Within rev-vdW-DF2//r2SCAN+rVV10, the reaction Co(CO)3(NO) → O* + C3CoNO3* at a full inhibitor layer of butanethiol (bound by BuSH → C4H9S* + ½ H2; 5.6 per nm²) on pristine (100) surface of TiN (1.78 nm² cell) (remark: not checked against measurements; the inhibitors move aside, over an unknown barrier; the reference layer relaxed to a lower form) is found to have a reaction energy before product desorption, relative to the separated reactants of 1.28 eV.

H2O adsorbed on a full inhibitor layer of butyltrihydroxysilane (bound by Si(nBu)(OH)3 + NH2* → SiC4H11O3* + NH3; 3.4 per nm²) on amorphous Si3N4 with 4.3 NH2 and 4.3 NH per nm² (1.16 nm² cell) was studied in transition-state theory on r2SCAN+rVV10 (remark: this method missed its lab check on layers' densities and losses; one patch of a glass that a learned potential made; the slab has a lower form), where its Arrhenius activation energy E_a,des for desorption of the intact molecule, T = 250 °C equals 0.45 eV, its log10 of the pre-exponential for desorption of the adsorbed molecule without reaction, in s⁻¹, at 250 °C equals 16.5, its log10[k_des,mol (s⁻¹)] at 150 °C equals 11.2, its log10[k_des,mol (s⁻¹)] at 250 °C equals 12.2 and its log10[k_des,mol (s⁻¹)] at 350 °C equals 12.9.

Within transition-state theory on optB88-vdW//r2SCAN+rVV10, Co(CO)3(NO) adsorbed on a full inhibitor layer of aniline (bound by aniline → C6H6N* + ½ H2; 5.4 per nm²) on bare (111) face of copper (1.48 nm² cell, gas at 10 Pa) (remark: not checked against measurements; with estimated vibrations) is found to have a log10 of the equilibrium fractional coverage by the intact molecule at 250 °C, ignoring reactions of -9.9.

Within transition-state theory on rev-vdW-DF2//r2SCAN+rVV10, the reaction [C4H9S]* + Y(MeCp)3 → MeCp* + [C4H9S]Y(MeCp)2 (Y(MeCp)3 = tris(methylcyclopentadienyl)yttrium) at a full inhibitor layer of butanethiol (bound by BuSH + OH* → C4H9S* + H2O; 3.3 per nm²) on amorphous HfO₂ with 6.7 OH/nm² (1.19 nm² cell, gas at 10 Pa) (remark: not checked against measurements; from a constrained structure, not a true saddle; one patch of a glass that a learned potential made; with estimated vibrations) is found to have a decadic logarithm of the reaction probability per incident molecule at 250 °C of -13.2.

Tricarbonyl(trimethylenemethane)ruthenium adsorbed on a full inhibitor layer of (dimethylamino)trimethylsilane (bound by SiMe3(NMe2) → SiMe3(NMe2)*; 0.9 per nm²) on amorphous Al2O3 with 7.2 F per nm² (1.11 nm² cell, gas at 10 Pa) was studied in transition-state theory on rev-vdW-DF2//r2SCAN+rVV10 (remark: not checked against measurements; one patch of a glass that a learned potential made; the slab has a lower form; with estimated vibrations), where its log10 of the equilibrium fractional coverage by the intact molecule at 250 °C, ignoring reactions equals -7.4.

Within r2SCAN+rVV10, ethanol adsorbed on clean distorted cubic-phase TaN(100) (1.54 nm² cell) (remark: a structure isn't fully relaxed; the ideal slab's distortion is peculiar to this cell) is found to have a minimum O(molecule)–Ta(surface) distance of 2.23 angstrom, a minimum H(molecule)–N(surface) distance of 2.07 angstrom and a net QTAIM (Bader) charge of the adsorbed species of -0.02 e.

The reaction Mo(NMe2)3* + H2 → MoH(NMe2)2* + HNMe2 (with further changes of bonds) on hydroxylated monoclinic ZrO2(-111), with 4.5 bridging OH per nm², carrying the product of O-H* + Mo(NMe2)4 → O-Mo(NMe2)3* + HNMe2 (1.33 nm² cell) was studied in rev-vdW-DF2//r2SCAN+rVV10 (remark: not checked against measurements; a structure isn't fully relaxed; other bonds change too; the precursor's own reaction is doubtful), where its by-product desorption energy equals 0.47 eV.

Tricarbonyl(cycloheptatriene)molybdenum adsorbed on a full inhibitor layer of butanethiol (bound by BuSH → C4H9S* + ½ H2; 6.1 per nm²) on bare W(110) (1.48 nm² cell) was studied in rev-vdW-DF2//r2SCAN+rVV10 (remark: not checked against measurements; its electronic state is in doubt), where its non-dissociative adsorption energy (negative if bound) equals -0.39 eV.

The reaction AlHMe2 → AlCH3* + H* + CH3* (in which further bonds part too; AlHMe2 = hydridodimethylaluminium) on bare (0001) face of ruthenium (1.01 nm² cell) was studied in rev-vdW-DF2//r2SCAN+rVV10 (remark: not checked against measurements), where its reaction energy to the adsorbed products relative to the separated reactants (annealed surface) equals -3.40 eV.

Within r2SCAN+rVV10, the reaction O-[C3H9Si]* + MoCl5 → O-MoCl4* + [C3H9Si]Cl at a full inhibitor layer of (dimethylamino)trimethylsilane (bound by SiMe3(NMe2) + H* → SiC3H9* + C2H7N; 2.5 per nm²) on α-cristobalite SiO2(101) with 4.9 single silanols per nm² (1.63 nm² cell) is found to have a Bader net atomic charge of the reacting O at the saddle point of -1.44 e, a Bader net atomic charge of the reacting Si at the saddle point of 2.81 e, a Bader net atomic charge of the reacting Mo at the saddle point of 2.19 e and a Bader net atomic charge of the reacting Cl at the saddle point of -0.50 e.

The reaction C6H15O3Si* → C6H14O3Si + H* at a full inhibitor layer of trimethoxy(propyl)silane (bound by Si(nPr)(OMe)3 → SiC6H15O3* + ½ H2; 1.8 per nm²) on bare (111) face of platinum (1.67 nm² cell) was studied in transition-state theory on r2SCAN+rVV10 (remark: this method missed its lab check on layers' densities and losses; the loss may only thin the layer), where its log10 of the net rate per site in s⁻¹ at 150 °C, ignoring competing reactions equals -1.4, its log10 of the net rate per site in s⁻¹ at 250 °C, ignoring competing reactions equals 3.0, its log10 of the net rate per site in s⁻¹ at 350 °C, ignoring competing reactions equals 5.9 and its log10 of the net rate per site in s⁻¹ at 450 °C, ignoring competing reactions equals 7.9.

Within optB88-vdW//r2SCAN+rVV10, Mo(CO)6 adsorbed on a full inhibitor layer of butyltrihydroxysilane (bound by Si(nBu)(OH)3 → SiC4H11O3* + ½ H2; 5.2 per nm²), less one molecule per cell, on bare (110) face of molybdenum (1.54 nm² cell) (remark: not checked against measurements; the reference layer relaxed to a lower form) is found to have a non-dissociative adsorption energy (negative if bound) of -0.65 eV.

Tetrakis(dimethylamido)hafnium adsorbed on a full inhibitor layer of pyridine (bound by pyridine → C5H4N* + H*; 2.0 per nm²) on amorphous MoO3 with 4.1 OH per nm² (a model of molybdenum's native oxide) (1.46 nm² cell, gas at 10 Pa) was studied in transition-state theory on optB88-vdW//r2SCAN+rVV10 (remark: not checked against measurements; one patch of a glass that a learned potential made; with estimated vibrations), where its log10 of the equilibrium fractional coverage by the intact molecule at 250 °C, ignoring reactions equals -3.4.

Within r2SCAN+rVV10, the reaction MoOCl4 → MoOCl3* + Cl* on Ge(100)-(2×1):H with one H per dimer atom (1.28 nm² cell) (remark: this method missed its lab check on barriers; an electron probably moves on adsorption; the saddle may be that of another motion) is found to have an E_TS − E_IS, with the adsorbed state as initial state (IS) of 0.89 eV.

The reaction Ru(C6H6)(chd·H)* + H2 → RuH(C6H6)(chd·H)* + H* (with that H on an atom that held the fragment) on amorphous TiO₂ (4.1 OH per nm²) after chemisorption of Ru(C₆H₆)(chd) as O-Ru(C₆H₆)(chd·H)* at O-H* sites, with no ligand released (1.46 nm² cell, gas at 10 Pa) was studied in transition-state theory on r2SCAN+rVV10 (remark: not checked against measurements; a lower path may exist; one patch of a glass that a learned potential made; with estimated vibrations), where its log10 of the prefactor of the reaction from the adsorbed state in s⁻¹ at 250 °C equals 13.0 and its log10 of the forward rate constant from the adsorbed state (s⁻¹) at 250 °C equals 1.7.

Within HSE06-D3(BJ)//r2SCAN+rVV10, the reaction Si-H* + PH2(tBu) → Si-PH(tBu)* + H2 (PH2(tBu) = (tert-butyl)phosphine) on Si₀.₅Ge₀.₅(100)(2×1) at 1 ML H coverage (one H on each dimer atom) (1.22 nm² cell) (remark: not checked against measurements; one random arrangement of the alloy) is found to have an overall reaction energy, separated reactants to separated products of -0.49 eV.

Within transition-state theory on rev-vdW-DF2//r2SCAN+rVV10 (no better than guessing on published processes), the initial uptake of Mo(CO)6 with no inhibitor on O-covered W(110) (θ = 0.5 ML, threefold hollow, 2×1) versus amorphous SiO₂ (4.1 OH per nm²) (precursor at 10 Pa) (remark: this method missed its lab check on sticking probabilities; first steps on ideal surfaces, not a film's selectivity; one patch of a glass that a learned potential made; the limits are for a further step that takes 1 s or no time; the slab has a lower form; this approach missed its lab check on selectivity) is found to have a lower-bound estimate of lg[R(O-covered W)/R(SiO₂)], T = 150 °C of 3.9, a lower-bound estimate of lg[R(O-covered W)/R(SiO₂)], T = 250 °C of 0.4, a lower-bound estimate of lg[R(O-covered W)/R(SiO₂)], T = 350 °C of -1.9, an upper limit of the decimal logarithm of the uptake rate on W covered with O relative to that on SiO₂ at 150 °C of 9.8, an upper limit of the decimal logarithm of the uptake rate on W covered with O relative to that on SiO₂ at 250 °C of 7.5 and an upper limit of the decimal logarithm of the uptake rate on W covered with O relative to that on SiO₂ at 350 °C of 6.0.

Within optB88-vdW//r2SCAN+rVV10, the reaction [C4H11O3P]* + Ru(tmm)(CO)3 → [C4H11O3P]Ru(tmm)(CO)2* + CO (Ru(tmm)(CO)3 = tricarbonyl(trimethylenemethane)ruthenium) at a full inhibitor layer of butylphosphonic acid (bound by BuPO3H2 + OH* → PC4H10O3* + H2O; 3.8 per nm²), less one molecule per cell, on disordered RuO2 layer on Ru(0001), with 3.8 OH per nm² (a model of ruthenium's native oxide) (1.57 nm² cell) (remark: not checked against measurements; an unconfirmed saddle; its electronic state is in doubt; one patch of a glass that a learned potential made; the reference layer relaxed to a lower form) is found to have an apparent barrier (transition state vs. separated reactants) of 0.97 eV and an E_TS − E_IS, with the adsorbed state as initial state (IS) of 1.75 eV.

The reaction Ru(EtCp)* + H2 → RuH* + EtCpH on Cu2O(100) with 5.6 bridging OH per nm² (a model of copper's native oxide), carrying the product of O-H* + Ru(EtCp)(dmpd) → O-Ru(EtCp)* + Hdmpd (1.43 nm² cell, gas at 10 Pa) was studied in transition-state theory on optB88-vdW//r2SCAN+rVV10 (remark: not checked against measurements; a spin crossing wasn't calculated; the precursor's own reaction is doubtful), where its Arrhenius activation energy of the reaction from the adsorbed state at 250 °C equals 1.12 eV, its log10 of the forward rate constant from the adsorbed state (s⁻¹) at 250 °C equals -0.4, its lg(k_rev/s⁻¹), T = 250 °C equals 4.2 and its log₁₀ of the forward reaction rate per surface site (s⁻¹) at 250 °C, back reaction ignored equals -8.0.

Within transition-state theory on rev-vdW-DF2//r2SCAN+rVV10 (no better than guessing on published processes), the initial uptake of bis(ethylbenzene)molybdenum with no inhibitor on uncovered Mo(110) compared with a NH₂/NH₃ (3:1)-terminated AlN(0001) surface, one group per top Al atom (precursor at 10 Pa) (remark: this method missed its lab check on sticking probabilities; first steps on ideal surfaces, not a film's selectivity; this approach missed its lab check on selectivity; uptake on AlN is rough; uptake on Mo(110) may be too high) is found to have a log10 of the Mo(110)/AlN uptake rate ratio at 150 °C of 18.8, a log10 of the Mo(110)/AlN uptake rate ratio at 250 °C of 15.9 and a log10 of the Mo(110)/AlN uptake rate ratio at 350 °C of 13.9.

The reaction Ru(CO)3(tmm·H)* + H2 → RuH(CO)3(tmm·H)* + H* (with that H on an atom that held the fragment) on amorphous WO3 with 4.1 OH per nm² (a model of tungsten's native oxide), carrying the product of O-H* + Ru(tmm)(CO)3 → O-Ru(CO)3(tmm·H)* (1.46 nm² cell) was studied in optB88-vdW//r2SCAN+rVV10 (remark: not checked against measurements; one patch of a glass that a learned potential made), where its E_TS − E_IS, with the adsorbed state as initial state (IS) equals 1.19 eV and its apparent barrier (transition state vs. separated reactants) equals 1.09 eV.

The reaction Mo(cht)(CO)3 → Mo(cht)(CO)2* + CO (Mo(cht)(CO)3 = tricarbonyl(cycloheptatriene)molybdenum) on wurtzite CoO(0001) with 5.7 bridging OH per nm² (a model of cobalt's native oxide) (1.40 nm² cell) was studied in r2SCAN+rVV10 (remark: this method missed its lab check on barriers; an approximate top, which may be no true saddle; the saddle may be that of another motion), where its apparent barrier (transition state vs. separated reactants) equals -0.19 eV.

The reaction Si-H* + MoCl5 → Si-Cl* + MoHCl4 on H-terminated Si(110) (one H per top-layer Si atom) (1.25 nm² cell, gas at 10 Pa) was studied in transition-state theory on optB88-vdW//r2SCAN+rVV10 (remark: r2SCAN+rVV10 missed its lab check on sticking probabilities), where its log10 of the net rate per site in s⁻¹ at 150 °C, ignoring competing reactions equals -4.5, its log10 of the net rate per site in s⁻¹ at 250 °C, ignoring competing reactions equals -3.7, its log10 of the net rate per site in s⁻¹ at 350 °C, ignoring competing reactions equals -3.2 and its log10 of the net rate per site in s⁻¹ at 450 °C, ignoring competing reactions equals -2.8.